Calculated properties

PBEsol + Landauer transport gives Ta at the Σ9 symmetric tilt GB in fcc Cu with boundary plane (114) and tilt axis [1-10] (substitutional solute on the Cu site, 0.92 atoms nm⁻²) (remark: the same calculation in r2SCAN missed its lab check on pure metals' clean boundaries; a lower structure may exist; may not be converged) an increase in resistance-area product over the clean boundary of 0.205 fΩ m², an ASR (area-specific resistance) of 0.323 fΩ m², a 1 − T̄ (T̄ = mean electron transmission probability) of 26.8 % and a conductance per area from the Landauer formula of 0.8308 ×10¹⁵ S/m².
collision-limit rate theory on r2SCAN-D4//ωB97X-D3(BJ) gives the gas-phase protolysis Ir(acac)(CO)2 + (CH3)3CNH2 → Ir((CH3)3CNH)(CO)2 + Hacac (Hacac: acetylacetone (enol), acac: acetylacetonate) (remark: the same calculation in ωB97M-V missed its lab check on rates; no saddle was found, and the real rate may be far lower) a decadic logarithm of an upper limit on the reaction rate constant in cm³ per molecule per second at 100 °C in the high-pressure limit of -24.7, a decadic logarithm of an upper limit on the reaction rate constant in cm³ per molecule per second at 200 °C in the high-pressure limit of -21.3, a decadic logarithm of an upper limit on the reaction rate constant in cm³ per molecule per second at 300 °C in the high-pressure limit of -19.0 and a decadic logarithm of an upper limit on the reaction rate constant in cm³ per molecule per second at 400 °C in the high-pressure limit of -17.5.
rev-vdW-DF2 predicts that an adlayer of dmap on Al-terminated NiAl(100) (1.49 nm² cell, dmap: 1-dimethylamino-2-propoxide) (remark: not checked against measurements) has a mean formation energy per adsorbate at 4.7 per nm², referenced to CH4(g), H2O(g), NH3(g) and H2(g) of 2.99 eV.
DD-PBE0 on HSE06 geometries predicts that B at the Si position adjacent to Al at the Si position in hafnon (hafnium orthosilicate) (charge state -1, total spin 1/2, point group approx. Cs) has a total net spin on aluminum atoms of 0.00 electrons, a total net spin on boron atoms of -0.01 electrons, a total net spin on hafnium atoms of -0.02 electrons, a total net spin on oxygen atoms of 1.03 electrons and a total net spin on silicon atoms of 0.00 electrons.
rev-vdW-DF2 predicts that Ir_5 cluster on the clean m-ZrO2(-111) surface (most stable structure located, not reacted with the substrate) (remark: the same calculation in r2SCAN+rVV10 missed its lab check) has an energy per atom relative to the bulk metal of 2.41 eV and an average binding energy per atom of the supported cluster, free-atom reference (positive = bound) of 5.30 eV.
r2SCAN+rVV10 predicts that the reaction Si-O + NH3 → Si-NH2 + H-O of one molecule with one Si-O bond in glassy SiO2 of low density (one bond selected for low TS and product energies, r = 1.63 Å, CN(attacked Si) = 4 O, CN(leaving O) = 2 Si, angle at the leaving atom 160°) (remark: this method missed its lab check on reaction energies; the glass is a bond-switching model) has a product-state energy with the free molecule plus empty glass as the zero of energy (negative = more stable) of -0.17 eV.
B3LYP-D4/C-PCM predicts that Si–Si bond scission in SiH3-SiH3 (Si cluster model) by aqueous NH2O⁻ (with 3 extra explicit water molecules and 1 M etchant, via an associative route) (remark: this method missed its lab check) has a ΔG at 25 °C from the lower to the upper of the two points defining the ωB97M-V barrier of 64.0 kJ/mol.
HSE06 predicts that a C vacancy with added 4 H near the interface of nitrided SiO2 on the polar faces of 4H-SiC (3.8 Å into 4H-SiC from interface 1, Si face (0001) of 4H-SiC against nitrided SiO2) (remark: one site in one model; shallow levels aren't counted) has a lowest-formation-energy charge state with the Fermi level at the valence band edge of 4H-SiC of 2 e and a stable charge state at the CBM of 4H-SiC of 0.00 e.